1. TaNb2SiGe5 in C2, no. 5, -2.4% (001) biaxial strain: DFT-r2SCAN cell parameter a 4.827 Å, b-axis lattice constant 8.359 Å, lattice parameter c 6.790 Å, calculated density 9.188 g/cm³, mean nearest-neighbor separation 2.632 Å, distance from niobium to the closest atom in its first coordination shell 2.639 Å
2. Nb3WSi2C6 in P3m1, +1.5% shear strain between [11-20] and [0001]: DFT-PBEsol energy relative to the unstrained structure 0.288 meV per atom, shear stress component 0.535 GPa
3. MoSeTe in P3m1, no. 156, constrained to the MnSeTe lattice: TASK D(E) averaged from about 0.2 eV below to about 0.2 eV above E_F 0.419 states/eV per atom, average electron speed at the Fermi level 1.996 10⁵ m/s
4. Cu3AsS4 in Amm2, no. 38: r2SCAN+D4 (remark: doubtful: it includes the strain energy of another functional's geometry) ΔE relative to the I-42m configuration 88.07 meV per atom
5. PbCdK2 in Cmcm, no. 63: optB88-vdW (remark: without LO-TO splitting) highest Γ-point phonon frequency 156 cm-1
6. C10H4Br2N4S4 in P2_1/c, no. 14, P = 2 GPa: r2SCAN+D3(BJ) theoretical band gap 1.4 eV
7. orthorhombic caesium lead bromide, -2.4% strain along the [010] axis, no transverse cell relaxation: rSCAN median energy of optical transitions 6.400 eV
8. CaZn2O3 in Immm, on the lattice of SrZn2O3: mBJ harmonic average of the effective mass of holes over crystal directions 1.397 m₀
9. 1T-niobium(IV) selenide, uniaxial strain ε = -2.4% along [1-100]: GFN1-xTB (tight binding) D(E) averaged from about 0.2 eV below to about 0.2 eV above E_F 1.173 states/eV per atom, average electron speed at the Fermi level 2.186 10⁵ m/s, energy relative to the unstrained structure 1.394 meV per atom, stress along the uniaxial loading direction (positive for tension) -1.307 GPa
10. CuC2N3 (copper(I) dicyanamide) in Pnma, no. 62: DFT-HSE06 (remark: doubtful: it relaxed to a cell whose proportions differ from the given one's by over 8%) volume per atom 18 A^3/atom
11. Al4Ni3Co in Pmmm, no. 47, (100) in-plane biaxial strain of +2%, no out-of-plane cell relaxation: MACE-MPA-0 (machine-learned potential) energy relative to the unstrained structure 10.38 meV per atom, average of the two in-plane principal stresses (tension taken as positive) 6.598 GPa
12. Ge6SSe4Te in Cm: DFT-HSE06 volume per atom 24 A^3/atom